Computed values

(H3O)2SiF6·2H2O (P21/c); r2SCAN+rVV10 shifted to the HSE06 gap; refractive index along the b axis at 589 nm: 1.38; refractive index (589 nm, 4° from c): 1.39; refractive index at 589 nm for light polarized almost perpendicular to the bc plane: 1.40
LaPt4Al (Cmmm); r2SCAN; density of electronic states at εF: 0.28 per eV per atom